First-principles data

| formula | symmetry | case | method | remark | result |
|---|---|---|---|---|---|
| intermetallic FeCo2Ni | P2/m | - | PET-OMat-S (machine-learned potential) | - | Hill shear modulus 84.10 GPa; Young's modulus (Voigt–Reuss–Hill average) 215.3 GPa; ν_VRH 0.280; longitudinal sound speed in the polycrystalline material 5.608 km s⁻¹; vt (polycrystal) 3.100 km s⁻¹; ΘD (elastic) 462.0 K |
| ordered Sn0.5Ge0.5S0.25Se0.75 | Pm | at p = 4.5 GPa | r2SCAN+rVV10 | - | a 4.287 Å; b-axis lattice constant 3.872 Å; length of lattice vector c 10.77 Å; theoretical density 6.056 g/cm³; mean distance to the closest neighbouring atom 2.565 Å; d_min(Sn–first shell) 2.578 Å |
| potassium lanthanum titanium oxide (KLaTi2O6) | I-42m | +3% biaxial (001) strain at constant perpendicular cell length | hybrid DFT (HSE06) | - | computed band gap 3.2 eV |
| ordered PbS0.375Se0.625 | Pm | - | DFT (r2SCAN) | - | V/N 29 Å³ per atom |
| GeSe | - | isolated sheet, under an in-plane biaxial strain of -1% | PET-OMat-S (machine-learned potential) | doubtful: it relaxed to a cell whose proportions differ from the given one's by over 8% | wavenumber of the lowest-lying optical phonon at the Brillouin zone centre (negative if imaginary) 69.61 cm⁻¹ |
| intermetallic Ti3Mo | Fm-3m | - | DFT-PBE | - | V/N 17 Å³ per atom |
| ordered HgSe0.25Te0.5S0.25 | P1 | - | DFT (r2SCAN) | doubtful: it includes the strain energy of another functional's geometry | ΔEf -0.2 eV per atom |
| magnesium zirconium nitride (Mg4ZrN4) | P-43m | +1.5% biaxial (001) strain at constant perpendicular cell length | rVV10 | - | harmonic mean of the directional hole effective masses 1.250 m₀ |